First-principles data

With r2SCAN, we obtain for Sn2Zr3ScC2 (#156) a nearest-neighbour Zr–C distance of 2.30 angstrom, a nearest-neighbour Sc–C distance of 2.31 angstrom and a nearest-neighbour Zr–Sn distance of 3.10 angstrom. With r2SCAN, we obtain for SnPd6Ti (#123) a smallest palladium–palladium separation d_min of 2.73 angstrom, a nearest-neighbour Ti–Pd distance of 2.73 angstrom and a nearest-neighbour Pd–Sn distance of 2.79 angstrom. Calculations on Ca6As2PI3 (#12) with r2SCAN+rVV10 yield an electric field gradient Vzz at As of 3.08 ×10²¹ V/m², a quadrupole asymmetry parameter for arsenic of 0.00, an As NQCC (absolute value) of 23.1 MHz, a frequency of the uppermost As NQR line of 11.6 MHz, an electric field gradient Vzz at P of 1.33 ×10²¹ V/m² and a quadrupole asymmetry parameter for phosphorus of 0.01. With r2SCAN+rVV10, we obtain for Bi4Au3 (#12) a mean Bader charge on gold atoms of -0.53 e and a mean Bader charge on bismuth atoms of 0.40 e. Calculations on CrNiCs2S4 (#70) with r2SCAN+rVV10 yield an electric field gradient Vzz at Cs of 2.16 ×10²¹ V/m², a quadrupole asymmetry parameter for cesium of 0.92, a Cs NQCC (absolute value) of 0.179 MHz, a frequency of the uppermost Cs NQR line of 0.035 MHz, an electric field gradient Vzz at Ni of -1.67 ×10²¹ V/m² and a quadrupole asymmetry parameter for nickel of 0.56. Calculations on UGaSrO5 (#15) with r2SCAN+U yield a nearest-neighbour Ga–O distance of 1.85 angstrom, a nearest-neighbour U–O distance of 2.12 angstrom and a nearest-neighbour Sr–O distance of 2.45 angstrom. Calculations on Ru2MgBa3O9 (#164) with r2SCAN shifted to the HSE06 gap yield a calculated blueshift of the absorption onset from the bandgap of 0.30 eV, an optical absorption edge at 10 μm⁻¹ (direct transitions only) of 2.92 eV, a direct absorption coefficient at 589 nm of 0.00 per μm and an ideal PCE at 0.5 μm absorber thickness (direct transitions only) of 7.3 %. Calculations on UAgNa2S4 (#10) with HSE06 yield a calculated Eg of 1.18 eV.